An O atom (bonded to 2 In and 2 Zn at 1.97 to 2.18 Å) in a-InGaZnO4 (cooling rate 3 K/ps) (no defects, quench #3) was studied in HSE06 on r²SCAN geometries (remark: such values missed their lab check; a learned potential made the glass), where its quadrupole coupling C_Q of ¹⁷O equals -2.02 MHz.
The band of the antisymmetric N-C stretch of CH3 bonded to N (mixed with the skeletal bend at Si bonded to C, two N and O; the higher in wavenumber of 2 such; one mode per cell) at the reacting site after the step O-H* + SiMe2(NMe2)2 → O-SiMe(NMe2)2* + CH4 on α-cristobalite SiO2(101) with 4.9 single silanols per nm² (1.6 nm² cell) was studied in GGA-PBEsol (remark: such values missed their lab check in r2SCAN+rVV10; the product may have lower forms), where its harmonic wavenumber equals 1211 cm-1.